Calculated properties

HSE06+D3 predicts that C<sub>4</sub>F<sub>6</sub> (R-3m) (P = 4.5 GPa) has a unit-cell parameter a of 7.087 Å, a lattice constant c of 7.604 Å, a mass density of 2.441 g cm⁻³ and a mean distance to the closest neighbouring atom of 1.308 Å.

EAM (force field) predicts that Au<sub>8</sub>Ag (I4/mmm) has a bulk modulus K of 160 GPa.

DFT-HSE06 predicts that InGa<sub>2</sub>BP<sub>4</sub> (Amm2) has a calculated bandgap energy of 1.11 eV.

SevenNet-l3i5 (machine-learned potential) predicts that NbMo<sub>2</sub>Mn<sub>6</sub>Si<sub>3</sub> (C2/m) has a lowest optical phonon frequency at Γ (imaginary shown as negative) of 61.06 cm^-1.

DFT-r2SCAN gives ordered HfIrCoIn<sub>0.5</sub>Ga<sub>0.5</sub> (I-4) a calculated bandgap energy of 0.00 eV.

DFT-r2SCAN predicts that La<sub>4</sub>Y<sub>2</sub>C<sub>3</sub>Se<sub>3</sub> (C2/m) has a unit-cell parameter a of 6.841 Å, a cell length b of 11.89 Å, a lattice constant c of 7.269 Å, a mass density of 5.963 g cm⁻³, a mean distance to the closest neighbouring atom of 2.726 Å and a ∠(a, c) of the conventional cell of 108.6 °.

SevenNet-l3i5+D3(BJ) (machine-learned potential) predicts that NaHSe (P4/nmm) has an average volume per atom of 21.1 Å^3/atom.

vdW-DF-C09 gives cubic BaZrO<sub>3</sub> (Pm-3m) (-1% isotropic strain within the (110) plane) a harmonic mean of the directional hole effective masses of 1.157 m_e, a strain energy of 3.066 meV per atom and a mean in-plane stress (negative in compression) of -3.387 GPa.